Task: estimate the RPBE//rev-vdW-DF2 result for C₂H₅* on Ni(111) (in-plane cell area 0.85 nm²) (remark: not checked against measurements).
Answer: E_f per adsorbate at 1.2 nm⁻² (average, referenced to CH₄(g) and H₂(g)) 1.97 eV, E_f per adsorbate at 2.4 nm⁻² (average, referenced to CH₄(g) and H₂(g)) 2.01 eV, E_f per adsorbate at 3.5 nm⁻² (average, referenced to CH₄(g) and H₂(g)) 2.05 eV, E_f per adsorbate at 4.7 nm⁻² (average, referenced to CH₄(g) and H₂(g)) 2.09 eV, E_f per adsorbate at 5.9 nm⁻² (average, referenced to CH₄(g) and H₂(g)) 2.28 eV and E_f per adsorbate at 7.1 nm⁻² (average, referenced to CH₄(g) and H₂(g)) 2.45 eV